Relaxed structures from a DFT study of these cases:
- aminated monoclinic HfO2(001), with 3.8 bridging NH2 and 3.8 bridging OH per nm², after replacing 0.9 NH2 per nm² by F
- aminated monoclinic HfO2(001), with 3.8 bridging NH2 and 3.8 bridging OH per nm², after replacing 1.9 NH2 per nm² by F
- aminated monoclinic HfO2(001), with 3.8 bridging NH2 and 3.8 bridging OH per nm², after replacing 2.8 NH2 per nm² by F
- aminated monoclinic HfO2(001), with 3.8 bridging NH2 and 3.8 bridging OH per nm², after replacing 3.8 NH2 per nm² by F

They can include metastable forms and reference structures, such as a clean host or a free molecule. Learned potentials proposed many of the starting structures, and made any amorphous part.

The surface at one coverage (FH22Hf32N7O64), relaxed in r2SCAN+rVV10 with the first 40 atoms held:
126
Lattice="10.179 0 0 0 10.3684 0 0 0 32" pbc="T T F"
H 9.373 1.047 2
H 4.284 1.05 2.001
H 4.287 6.232 2
H 9.374 6.232 2.001
H 3.098 2.048 2.49
H 8.188 2.046 2.488
H 3.101 7.231 2.486
H 8.187 7.23 2.488
N 3.767 1.36 2.815
N 8.857 1.359 2.814
N 3.769 6.543 2.813
N 8.856 6.543 2.814
O 4.429 3.962 3.258
O 9.518 3.962 3.258
O 4.428 9.146 3.258
O 9.518 9.146 3.258
H 0.518 0.019 3.366
H 5.608 0.019 3.366
H 0.519 5.203 3.366
H 5.607 5.203 3.37
O 1.145 0.739 3.639
O 6.234 0.739 3.64
O 1.146 5.925 3.638
O 6.234 5.923 3.642
Hf 2.993 4.974 4.156
Hf 8.082 4.974 4.157
Hf 2.992 10.159 4.157
Hf 8.082 10.158 4.157
Hf 5.071 2.413 4.383
Hf 10.161 2.412 4.382
Hf 5.071 7.597 4.383
Hf 10.16 7.596 4.383
O 1.775 3.385 4.637
O 6.864 3.384 4.637
O 1.775 8.568 4.637
O 6.864 8.569 4.637
O 3.574 1.24 5.471
O 8.664 1.239 5.471
O 3.574 6.424 5.47
O 8.663 6.423 5.471
O 4.036 3.896 5.789
O 9.128 3.891 5.772
O 4.035 9.081 5.79
O 9.129 9.075 5.768
O 0.785 1.695 6.317
O 5.875 1.685 6.32
O 0.784 6.879 6.318
O 5.875 6.869 6.32
Hf 2.462 2.776 6.664
Hf 7.546 2.781 6.655
Hf 2.46 7.961 6.663
Hf 7.548 7.965 6.654
Hf 4.696 0.235 7.119
Hf 9.801 0.214 7.094
Hf 4.697 5.418 7.117
Hf 9.801 5.4 7.096
O 1.349 4.315 7.354
O 6.395 4.293 7.382
O 1.346 9.498 7.357
O 6.394 9.479 7.377
O 8.228 1.335 8.036
O 8.23 6.518 8.034
O 3.134 1.352 8.062
O 3.133 6.536 8.061
O 8.7 3.85 8.329
O 8.703 9.031 8.315
O 3.637 3.863 8.394
O 3.63 9.05 8.392
O 0.365 0.875 8.968
O 5.448 0.908 9.001
O 0.367 6.058 8.97
O 5.445 6.089 8.998
Hf 7.138 4.948 9.288
Hf 2.069 4.963 9.29
Hf 7.141 10.131 9.28
Hf 2.071 10.154 9.292
Hf 9.348 2.361 9.667
Hf 9.352 7.546 9.667
Hf 4.312 2.419 9.76
Hf 4.293 7.597 9.751
O 0.886 3.462 9.961
O 0.879 8.664 9.975
O 6.001 3.483 10.079
O 5.983 8.669 10.062
O 7.819 1.248 10.605
O 2.749 1.264 10.636
O 2.727 6.449 10.633
O 7.811 6.437 10.594
O 8.323 3.891 10.938
O 8.31 9.082 10.89
O 3.169 3.953 11.06
O 3.164 9.141 11.069
O 10.114 1.667 11.596
O 10.1 6.875 11.607
O 5.079 1.736 11.718
O 5.06 6.92 11.686
Hf 1.534 2.825 11.904
Hf 1.516 8.022 11.923
Hf 6.855 2.706 12.024
Hf 6.834 7.885 11.98
Hf 8.99 0.101 12.24
Hf 3.758 0.364 12.297
Hf 8.981 5.292 12.276
Hf 3.738 5.553 12.288
O 0.592 4.337 12.734
O 5.561 4.414 12.721
O 5.574 9.56 12.748
O 0.566 9.527 12.768
H 6.215 5.106 12.985
O 7.597 1.192 13.145
O 7.508 6.389 13.117
H 6.233 10.187 13.118
O 2.64 1.751 13.208
O 2.634 6.944 13.211
F 8.034 8.951 13.386
N 8.064 3.806 13.633
H 8.648 3.087 14.043
H 3.201 3.375 14.144
H 3.208 8.56 14.147
N 3.165 4.4 14.231
N 3.177 9.585 14.239
H 7.522 4.215 14.385
H 2.208 4.663 14.458
H 2.224 9.85 14.476
H 3.772 4.678 14.994
H 3.791 9.852 15.001

The surface at one coverage (FH22Hf32N7O64), relaxed in r2SCAN+rVV10 with the first 40 atoms held:
126
Lattice="10.179 0 0 0 10.3684 0 0 0 32" pbc="T T F"
H 9.373 1.047 2
H 4.284 1.05 2.001
H 4.287 6.232 2
H 9.374 6.232 2.001
H 3.098 2.048 2.49
H 8.188 2.046 2.488
H 3.101 7.231 2.486
H 8.187 7.23 2.488
N 3.767 1.36 2.815
N 8.857 1.359 2.814
N 3.769 6.543 2.813
N 8.856 6.543 2.814
O 4.429 3.962 3.258
O 9.518 3.962 3.258
O 4.428 9.146 3.258
O 9.518 9.146 3.258
H 0.518 0.019 3.366
H 5.608 0.019 3.366
H 0.519 5.203 3.366
H 5.607 5.203 3.37
O 1.145 0.739 3.639
O 6.234 0.739 3.64
O 1.146 5.925 3.638
O 6.234 5.923 3.642
Hf 2.993 4.974 4.156
Hf 8.082 4.974 4.157
Hf 2.992 10.159 4.157
Hf 8.082 10.158 4.157
Hf 5.071 2.413 4.383
Hf 10.161 2.412 4.382
Hf 5.071 7.597 4.383
Hf 10.16 7.596 4.383
O 1.775 3.385 4.637
O 6.864 3.384 4.637
O 1.775 8.568 4.637
O 6.864 8.569 4.637
O 3.574 1.24 5.471
O 8.664 1.239 5.471
O 3.574 6.424 5.47
O 8.663 6.423 5.471
O 4.035 3.895 5.789
O 9.124 3.896 5.787
O 4.038 9.075 5.769
O 9.126 9.074 5.776
O 0.79 1.686 6.313
O 5.88 1.683 6.308
O 0.787 6.867 6.313
O 5.878 6.864 6.315
Hf 2.455 2.785 6.663
Hf 7.542 2.782 6.654
Hf 2.466 7.955 6.656
Hf 7.557 7.95 6.66
Hf 4.7 0.225 7.095
Hf 9.799 0.224 7.101
Hf 4.705 5.413 7.116
Hf 9.796 5.415 7.113
O 1.32 4.299 7.374
O 6.407 4.293 7.38
O 1.319 9.477 7.366
O 6.408 9.476 7.363
O 3.145 6.521 8.047
O 3.117 1.333 8.058
O 8.211 1.34 8.051
O 8.236 6.519 8.055
O 3.634 9.036 8.319
O 8.719 9.038 8.343
O 3.595 3.839 8.384
O 8.687 3.844 8.375
O 0.338 0.892 8.974
O 5.429 0.889 8.964
O 0.405 6.108 8.969
O 5.496 6.107 8.971
Hf 2.07 4.958 9.293
Hf 7.147 4.95 9.292
Hf 2.068 10.136 9.278
Hf 7.142 10.136 9.259
Hf 4.195 2.316 9.744
Hf 9.296 2.345 9.714
Hf 4.337 7.628 9.706
Hf 9.44 7.617 9.718
O 0.768 3.528 9.997
O 5.855 3.522 10.004
O 0.955 8.672 10.039
O 6.059 8.668 10.05
O 2.556 1.267 10.642
O 7.662 1.272 10.615
O 2.866 6.412 10.598
O 7.926 6.421 10.614
O 3.35 9.108 10.93
O 8.427 9.109 10.998
O 3.102 3.911 11.059
O 8.198 3.909 11.051
O 4.905 1.611 11.63
O 10.019 1.604 11.639
O 0.068 6.903 11.652
O 5.163 6.909 11.664
Hf 1.415 2.865 11.91
Hf 6.462 2.851 11.908
Hf 6.926 7.806 11.889
Hf 1.847 7.851 11.899
Hf 8.523 0.412 12.337
Hf 3.944 5.396 12.286
Hf 9.043 5.389 12.283
Hf 3.34 0.34 12.448
O 0.52 4.351 12.805
O 5.629 4.364 12.802
O 1.787 9.507 12.961
O 6.914 9.53 13.026
O 7.551 1.83 13.247
O 2.796 6.712 13.195
O 7.916 6.75 13.21
O 2.421 1.86 13.286
H 6.133 9.867 13.517
H 0.508 9.897 13.875
F 4.601 10.154 13.867
H 3.24 3.3 14.215
H 8.294 3.314 14.198
N 3.278 4.323 14.25
N 8.323 4.336 14.239
N 9.701 10.113 14.179
H 7.384 4.675 14.426
H 2.35 4.671 14.473
H 9.3 9.273 14.588
H 9.73 0.451 14.906
H 3.917 4.614 14.981
H 8.933 4.631 14.992

The surface at one coverage (FH22Hf32N7O64), relaxed in r2SCAN+rVV10 with the first 40 atoms held:
126
Lattice="10.179 0 0 0 10.3684 0 0 0 32" pbc="T T F"
H 9.373 1.047 2
H 4.284 1.05 2.001
H 4.287 6.232 2
H 9.374 6.232 2.001
H 3.098 2.048 2.49
H 8.188 2.046 2.488
H 3.101 7.231 2.486
H 8.187 7.23 2.488
N 3.767 1.36 2.815
N 8.857 1.359 2.814
N 3.769 6.543 2.813
N 8.856 6.543 2.814
O 4.429 3.962 3.258
O 9.518 3.962 3.258
O 4.428 9.146 3.258
O 9.518 9.146 3.258
H 0.518 0.019 3.366
H 5.608 0.019 3.366
H 0.519 5.203 3.366
H 5.607 5.203 3.37
O 1.145 0.739 3.639
O 6.234 0.739 3.64
O 1.146 5.925 3.638
O 6.234 5.923 3.642
Hf 2.993 4.974 4.156
Hf 8.082 4.974 4.157
Hf 2.992 10.159 4.157
Hf 8.082 10.158 4.157
Hf 5.071 2.413 4.383
Hf 10.161 2.412 4.382
Hf 5.071 7.597 4.383
Hf 10.16 7.596 4.383
O 1.775 3.385 4.637
O 6.864 3.384 4.637
O 1.775 8.568 4.637
O 6.864 8.569 4.637
O 3.574 1.24 5.471
O 8.664 1.239 5.471
O 3.574 6.424 5.47
O 8.663 6.423 5.471
O 4.035 3.895 5.789
O 9.124 3.896 5.787
O 4.038 9.075 5.769
O 9.126 9.074 5.776
O 0.79 1.687 6.313
O 5.88 1.684 6.309
O 0.787 6.867 6.313
O 5.878 6.864 6.315
Hf 2.455 2.785 6.663
Hf 7.542 2.782 6.654
Hf 2.466 7.956 6.656
Hf 7.557 7.95 6.66
Hf 4.7 0.225 7.095
Hf 9.799 0.224 7.101
Hf 4.705 5.412 7.117
Hf 9.797 5.415 7.113
O 1.321 4.299 7.374
O 6.408 4.293 7.38
O 1.32 9.477 7.366
O 6.408 9.476 7.361
O 3.145 6.52 8.047
O 3.117 1.333 8.058
O 8.211 1.34 8.05
O 8.236 6.519 8.055
O 3.634 9.036 8.318
O 8.719 9.038 8.342
O 3.596 3.839 8.384
O 8.687 3.843 8.375
O 0.338 0.891 8.974
O 5.429 0.888 8.965
O 0.404 6.107 8.969
O 5.495 6.105 8.972
Hf 7.147 4.95 9.292
Hf 2.07 4.957 9.293
Hf 2.068 10.137 9.278
Hf 7.142 10.136 9.258
Hf 4.196 2.316 9.745
Hf 9.296 2.344 9.713
Hf 4.336 7.628 9.705
Hf 9.44 7.617 9.718
O 0.769 3.526 9.996
O 5.856 3.521 10.004
O 0.956 8.671 10.038
O 6.06 8.666 10.047
O 2.556 1.267 10.642
O 7.661 1.271 10.615
O 2.865 6.411 10.598
O 7.926 6.42 10.614
O 3.351 9.107 10.93
O 8.427 9.108 10.996
O 3.103 3.91 11.059
O 8.199 3.909 11.051
O 4.906 1.611 11.63
O 10.019 1.602 11.64
O 0.068 6.905 11.652
O 5.162 6.909 11.664
Hf 1.414 2.866 11.909
Hf 6.464 2.851 11.908
Hf 6.925 7.807 11.886
Hf 1.848 7.852 11.899
Hf 8.523 0.411 12.335
Hf 3.944 5.395 12.286
Hf 9.043 5.391 12.284
Hf 3.34 0.341 12.449
O 0.52 4.353 12.802
O 5.631 4.365 12.799
O 1.788 9.507 12.961
O 6.902 9.535 13.013
O 7.556 1.831 13.248
O 2.795 6.712 13.195
O 7.919 6.757 13.21
O 2.422 1.863 13.285
H 6.123 9.871 13.509
H 0.493 9.863 13.877
F 4.597 10.158 13.872
H 3.228 3.299 14.207
H 8.285 3.316 14.191
N 8.33 4.338 14.241
N 9.676 10.044 14.168
N 3.286 4.322 14.252
H 7.4 4.691 14.445
H 2.369 4.686 14.493
H 9.282 9.173 14.514
H 9.67 0.338 14.936
H 3.942 4.59 14.976
H 8.957 4.614 14.988

The surface at one coverage (F2H20Hf32N6O64), relaxed in r2SCAN+rVV10 with the first 40 atoms held:
124
Lattice="10.179 0 0 0 10.3684 0 0 0 32" pbc="T T F"
H 9.373 1.047 2
H 4.284 1.05 2.001
H 4.287 6.232 2
H 9.374 6.232 2.001
H 3.098 2.048 2.49
H 8.188 2.046 2.488
H 3.101 7.231 2.486
H 8.187 7.23 2.488
N 3.767 1.36 2.815
N 8.857 1.359 2.814
N 3.769 6.543 2.813
N 8.856 6.543 2.814
O 4.429 3.962 3.258
O 9.518 3.962 3.258
O 4.428 9.146 3.258
O 9.518 9.146 3.258
H 0.518 0.019 3.366
H 5.608 0.019 3.366
H 0.519 5.203 3.366
H 5.607 5.203 3.37
O 1.145 0.739 3.639
O 6.234 0.739 3.64
O 1.146 5.925 3.638
O 6.234 5.923 3.642
Hf 2.993 4.974 4.156
Hf 8.082 4.974 4.157
Hf 2.992 10.159 4.157
Hf 8.082 10.158 4.157
Hf 5.071 2.413 4.383
Hf 10.161 2.412 4.382
Hf 5.071 7.597 4.383
Hf 10.16 7.596 4.383
O 1.775 3.385 4.637
O 6.864 3.384 4.637
O 1.775 8.568 4.637
O 6.864 8.569 4.637
O 3.574 1.24 5.471
O 8.664 1.239 5.471
O 3.574 6.424 5.47
O 8.663 6.423 5.471
O 4.035 3.896 5.791
O 9.129 3.891 5.769
O 4.035 9.08 5.791
O 9.128 9.075 5.769
O 0.786 1.694 6.315
O 5.876 1.682 6.319
O 0.786 6.878 6.315
O 5.876 6.867 6.319
Hf 2.461 2.777 6.664
Hf 7.547 2.781 6.654
Hf 2.46 7.961 6.664
Hf 7.547 7.965 6.654
Hf 4.696 0.235 7.119
Hf 9.802 0.216 7.094
Hf 4.696 5.419 7.119
Hf 9.801 5.4 7.094
O 1.346 4.312 7.358
O 6.393 4.29 7.383
O 1.346 9.496 7.358
O 6.392 9.474 7.383
O 8.229 1.335 8.036
O 8.229 6.519 8.036
O 3.134 1.353 8.062
O 3.134 6.537 8.062
O 8.702 3.85 8.318
O 8.702 9.034 8.318
O 3.632 3.866 8.398
O 3.632 9.05 8.399
O 0.37 0.881 8.962
O 5.449 0.91 8.999
O 0.37 6.065 8.962
O 5.449 6.094 8.999
Hf 7.139 4.946 9.285
Hf 2.069 4.968 9.294
Hf 7.139 10.13 9.285
Hf 2.069 10.152 9.295
Hf 9.351 2.365 9.664
Hf 9.351 7.549 9.664
Hf 4.3 2.413 9.757
Hf 4.3 7.597 9.757
O 0.879 3.477 9.976
O 0.879 8.662 9.976
O 5.988 3.486 10.075
O 5.988 8.671 10.076
O 2.742 1.263 10.637
O 7.815 1.254 10.602
O 2.741 6.447 10.636
O 7.815 6.438 10.602
O 8.316 3.901 10.905
O 8.315 9.085 10.905
O 3.162 3.954 11.076
O 3.161 9.138 11.078
O 10.115 1.663 11.585
O 10.114 6.847 11.585
O 5.08 1.724 11.697
O 5.08 6.907 11.697
Hf 1.516 2.836 11.924
Hf 1.517 8.019 11.924
Hf 6.846 2.7 11.999
Hf 6.845 7.884 12
Hf 8.978 0.121 12.258
Hf 3.752 0.365 12.299
Hf 8.978 5.305 12.258
Hf 3.752 5.549 12.299
O 0.553 4.334 12.762
O 5.567 4.371 12.752
O 0.552 9.518 12.764
O 5.565 9.555 12.754
O 7.573 1.224 13.141
H 6.219 4.999 13.132
O 7.573 6.407 13.141
H 6.216 10.181 13.136
O 2.638 1.758 13.205
O 2.637 6.939 13.205
F 8.019 3.795 13.405
F 8.017 8.979 13.405
H 3.202 3.383 14.156
N 3.171 4.407 14.245
H 3.215 8.573 14.17
N 3.157 9.596 14.243
H 2.221 4.674 14.491
H 2.192 9.842 14.454
H 3.791 4.673 15.003
H 3.744 9.892 15.016

The surface at one coverage (F2H20Hf32N6O64), relaxed in r2SCAN+rVV10 with the first 40 atoms held:
124
Lattice="10.179 0 0 0 10.3684 0 0 0 32" pbc="T T F"
H 9.373 1.047 2
H 4.284 1.05 2.001
H 4.287 6.232 2
H 9.374 6.232 2.001
H 3.098 2.048 2.49
H 8.188 2.046 2.488
H 3.101 7.231 2.486
H 8.187 7.23 2.488
N 3.767 1.36 2.815
N 8.857 1.359 2.814
N 3.769 6.543 2.813
N 8.856 6.543 2.814
O 4.429 3.962 3.258
O 9.518 3.962 3.258
O 4.428 9.146 3.258
O 9.518 9.146 3.258
H 0.518 0.019 3.366
H 5.608 0.019 3.366
H 0.519 5.203 3.366
H 5.607 5.203 3.37
O 1.145 0.739 3.639
O 6.234 0.739 3.64
O 1.146 5.925 3.638
O 6.234 5.923 3.642
Hf 2.993 4.974 4.156
Hf 8.082 4.974 4.157
Hf 2.992 10.159 4.157
Hf 8.082 10.158 4.157
Hf 5.071 2.413 4.383
Hf 10.161 2.412 4.382
Hf 5.071 7.597 4.383
Hf 10.16 7.596 4.383
O 1.775 3.385 4.637
O 6.864 3.384 4.637
O 1.775 8.568 4.637
O 6.864 8.569 4.637
O 3.574 1.24 5.471
O 8.664 1.239 5.471
O 3.574 6.424 5.47
O 8.663 6.423 5.471
O 4.036 3.896 5.787
O 9.125 3.895 5.787
O 4.036 9.074 5.776
O 9.126 9.074 5.776
O 0.79 1.685 6.311
O 5.879 1.685 6.311
O 0.787 6.867 6.313
O 5.877 6.868 6.314
Hf 2.454 2.783 6.657
Hf 7.544 2.783 6.657
Hf 2.465 7.954 6.66
Hf 7.554 7.954 6.66
Hf 4.707 0.223 7.1
Hf 9.796 0.223 7.1
Hf 4.705 5.416 7.113
Hf 9.794 5.415 7.114
O 1.319 4.299 7.373
O 6.41 4.3 7.373
O 1.319 9.473 7.37
O 6.409 9.474 7.37
O 3.123 1.337 8.051
O 8.213 1.337 8.051
O 3.146 6.523 8.052
O 8.235 6.523 8.052
O 3.632 9.04 8.344
O 8.721 9.04 8.344
O 3.598 3.844 8.375
O 8.688 3.844 8.375
O 0.344 0.89 8.966
O 5.434 0.89 8.967
O 0.402 6.108 8.971
O 5.492 6.108 8.971
Hf 2.062 4.953 9.288
Hf 7.151 4.953 9.288
Hf 2.06 10.137 9.28
Hf 7.15 10.137 9.28
Hf 4.205 2.332 9.718
Hf 9.295 2.331 9.718
Hf 4.339 7.622 9.718
Hf 9.429 7.622 9.718
O 0.781 3.517 9.99
O 5.87 3.517 9.99
O 0.955 8.672 10.055
O 6.044 8.671 10.054
O 2.586 1.266 10.621
O 7.676 1.266 10.621
O 2.842 6.415 10.607
O 7.931 6.415 10.607
O 3.33 9.098 10.992
O 8.419 9.098 10.992
O 3.12 3.907 11.05
O 8.209 3.907 11.05
O 4.937 1.602 11.618
O 10.027 1.602 11.618
O 0.067 6.891 11.657
O 5.156 6.892 11.657
Hf 1.417 2.847 11.901
Hf 6.506 2.847 11.901
Hf 1.836 7.795 11.893
Hf 6.926 7.795 11.894
Hf 3.954 5.371 12.295
Hf 9.043 5.371 12.296
Hf 3.46 0.387 12.404
Hf 8.55 0.387 12.404
O 0.544 4.346 12.785
O 5.633 4.346 12.785
O 1.791 9.533 12.986
O 6.88 9.534 12.985
O 2.471 1.838 13.25
O 2.791 6.704 13.197
O 7.88 6.704 13.197
O 7.561 1.838 13.25
H 1.055 9.843 13.552
H 6.144 9.844 13.552
F 4.588 10.137 13.893
F 9.678 10.135 13.892
H 3.236 3.294 14.223
H 8.319 3.295 14.221
N 3.296 4.316 14.264
N 8.388 4.316 14.265
H 2.381 4.681 14.512
H 7.478 4.688 14.52
H 3.952 4.579 14.992
H 9.05 4.57 14.99

The surface at one coverage (F3H18Hf32N5O64), relaxed in r2SCAN+rVV10 with the first 40 atoms held:
122
Lattice="10.179 0 0 0 10.3684 0 0 0 32" pbc="T T F"
H 9.373 1.047 2
H 4.284 1.05 2.001
H 4.287 6.232 2
H 9.374 6.232 2.001
H 3.098 2.048 2.49
H 8.188 2.046 2.488
H 3.101 7.231 2.486
H 8.187 7.23 2.488
N 3.767 1.36 2.815
N 8.857 1.359 2.814
N 3.769 6.543 2.813
N 8.856 6.543 2.814
O 4.429 3.962 3.258
O 9.518 3.962 3.258
O 4.428 9.146 3.258
O 9.518 9.146 3.258
H 0.518 0.019 3.366
H 5.608 0.019 3.366
H 0.519 5.203 3.366
H 5.607 5.203 3.37
O 1.145 0.739 3.639
O 6.234 0.739 3.64
O 1.146 5.925 3.638
O 6.234 5.923 3.642
Hf 2.993 4.974 4.156
Hf 8.082 4.974 4.157
Hf 2.992 10.159 4.157
Hf 8.082 10.158 4.157
Hf 5.071 2.413 4.383
Hf 10.161 2.412 4.382
Hf 5.071 7.597 4.383
Hf 10.16 7.596 4.383
O 1.775 3.385 4.637
O 6.864 3.384 4.637
O 1.775 8.568 4.637
O 6.864 8.569 4.637
O 3.574 1.24 5.471
O 8.664 1.239 5.471
O 3.574 6.424 5.47
O 8.663 6.423 5.471
O 4.036 3.896 5.778
O 9.127 3.895 5.774
O 4.038 9.08 5.774
O 9.126 9.08 5.774
O 0.786 1.686 6.322
O 5.876 1.684 6.323
O 0.786 6.869 6.322
O 5.874 6.869 6.324
Hf 2.461 2.776 6.659
Hf 7.554 2.774 6.658
Hf 2.464 7.959 6.658
Hf 7.552 7.959 6.657
Hf 4.698 0.223 7.109
Hf 9.787 0.224 7.109
Hf 4.697 5.408 7.111
Hf 9.79 5.406 7.109
O 1.316 4.29 7.381
O 6.404 4.29 7.376
O 1.314 9.476 7.374
O 6.402 9.474 7.378
O 3.13 1.336 8.049
O 8.219 1.334 8.05
O 3.13 6.518 8.048
O 8.218 6.518 8.049
O 3.62 3.846 8.346
O 8.716 3.842 8.331
O 3.622 9.026 8.329
O 8.709 9.029 8.328
O 0.353 0.889 8.999
O 5.437 0.883 9.004
O 0.349 6.07 9
O 5.439 6.066 9.004
Hf 7.145 4.947 9.27
Hf 2.055 4.953 9.283
Hf 2.058 10.137 9.268
Hf 7.147 10.137 9.273
Hf 4.285 2.402 9.723
Hf 9.389 2.409 9.725
Hf 4.286 7.584 9.722
Hf 9.369 7.588 9.714
O 5.974 3.474 10.049
O 0.87 8.677 10.049
O 0.89 3.488 10.066
O 5.963 8.677 10.062
O 2.722 1.276 10.622
O 7.812 1.283 10.621
O 2.709 6.465 10.616
O 7.793 6.467 10.618
O 3.189 3.937 10.939
O 8.27 3.949 10.892
O 3.172 9.124 10.888
O 8.267 9.134 10.899
O 4.997 1.765 11.722
O 10.082 1.772 11.728
O 4.989 6.967 11.723
O 10.068 6.958 11.695
Hf 1.678 2.763 12.026
Hf 6.768 2.753 11.984
Hf 1.651 7.948 11.982
Hf 6.752 7.945 12
Hf 3.754 0.212 12.223
Hf 8.836 0.234 12.24
Hf 8.821 5.424 12.229
Hf 3.739 5.416 12.261
O 0.472 4.444 12.738
O 5.598 4.406 12.735
O 0.479 9.59 12.776
O 5.574 9.592 12.785
H 1.092 5.152 13.041
O 2.305 6.457 13.135
O 2.383 1.24 13.154
O 7.454 1.274 13.155
H 6.207 5.051 13.159
O 7.448 6.465 13.158
H 1.108 10.23 13.178
H 6.197 10.239 13.185
F 8.02 3.84 13.365
F 2.925 9.007 13.356
F 8.01 9.031 13.374
N 2.941 3.86 13.598
H 3.602 3.175 13.945
H 2.417 4.181 14.404

The surface at one coverage (F4H16Hf32N4O64), relaxed in r2SCAN+rVV10 with the first 40 atoms held:
120
Lattice="10.179 0 0 0 10.3684 0 0 0 32" pbc="T T F"
H 9.373 1.047 2
H 4.284 1.05 2.001
H 4.287 6.232 2
H 9.374 6.232 2.001
H 3.098 2.048 2.49
H 8.188 2.046 2.488
H 3.101 7.231 2.486
H 8.187 7.23 2.488
N 3.767 1.36 2.815
N 8.857 1.359 2.814
N 3.769 6.543 2.813
N 8.856 6.543 2.814
O 4.429 3.962 3.258
O 9.518 3.962 3.258
O 4.428 9.146 3.258
O 9.518 9.146 3.258
H 0.518 0.019 3.366
H 5.608 0.019 3.366
H 0.519 5.203 3.366
H 5.607 5.203 3.37
O 1.145 0.739 3.639
O 6.234 0.739 3.64
O 1.146 5.925 3.638
O 6.234 5.923 3.642
Hf 2.993 4.974 4.156
Hf 8.082 4.974 4.157
Hf 2.992 10.159 4.157
Hf 8.082 10.158 4.157
Hf 5.071 2.413 4.383
Hf 10.161 2.412 4.382
Hf 5.071 7.597 4.383
Hf 10.16 7.596 4.383
O 1.775 3.385 4.637
O 6.864 3.384 4.637
O 1.775 8.568 4.637
O 6.864 8.569 4.637
O 3.574 1.24 5.471
O 8.664 1.239 5.471
O 3.574 6.424 5.47
O 8.663 6.423 5.471
O 4.037 3.896 5.775
O 9.126 3.895 5.775
O 4.036 9.08 5.775
O 9.126 9.079 5.775
O 0.787 1.682 6.32
O 5.877 1.683 6.321
O 0.787 6.866 6.32
O 5.876 6.868 6.321
Hf 2.463 2.775 6.658
Hf 7.552 2.774 6.658
Hf 2.462 7.958 6.658
Hf 7.552 7.959 6.658
Hf 4.698 0.224 7.11
Hf 9.788 0.224 7.109
Hf 4.698 5.408 7.109
Hf 9.787 5.408 7.11
O 1.312 4.287 7.381
O 6.402 4.287 7.38
O 1.312 9.471 7.38
O 6.402 9.472 7.38
O 3.129 1.335 8.05
O 8.219 1.335 8.05
O 3.129 6.519 8.049
O 8.219 6.519 8.05
O 3.621 3.845 8.334
O 8.711 3.845 8.334
O 3.621 9.029 8.334
O 8.711 9.029 8.334
O 0.353 0.891 8.997
O 5.443 0.891 8.997
O 0.353 6.075 8.997
O 5.442 6.075 8.997
Hf 2.056 4.951 9.275
Hf 7.145 4.951 9.275
Hf 2.056 10.136 9.275
Hf 7.146 10.136 9.275
Hf 4.286 2.404 9.72
Hf 9.376 2.404 9.72
Hf 4.286 7.588 9.72
Hf 9.376 7.588 9.72
O 0.873 3.494 10.065
O 5.963 3.494 10.065
O 0.873 8.678 10.065
O 5.963 8.678 10.065
O 2.715 1.282 10.621
O 7.804 1.282 10.621
O 2.715 6.466 10.621
O 7.804 6.466 10.621
O 3.177 3.945 10.905
O 8.266 3.945 10.905
O 3.177 9.129 10.905
O 8.266 9.13 10.905
O 4.998 1.758 11.704
O 10.088 1.757 11.704
O 4.998 6.942 11.704
O 10.088 6.942 11.704
Hf 1.662 2.761 12.001
Hf 6.751 2.761 12.001
Hf 1.662 7.945 12.001
Hf 6.751 7.945 12.001
Hf 3.739 0.236 12.242
Hf 8.829 0.236 12.242
Hf 3.739 5.42 12.242
Hf 8.829 5.42 12.242
O 0.467 4.398 12.783
O 5.557 4.399 12.783
O 0.467 9.582 12.783
O 5.557 9.583 12.783
O 2.369 1.287 13.155
O 7.458 1.286 13.155
H 1.085 5.027 13.215
H 6.174 5.027 13.214
O 2.369 6.471 13.155
O 7.458 6.471 13.155
H 1.085 10.211 13.215
H 6.174 10.211 13.214
F 2.903 3.855 13.377
F 7.992 3.855 13.377
F 2.903 9.04 13.377
F 7.992 9.039 13.377
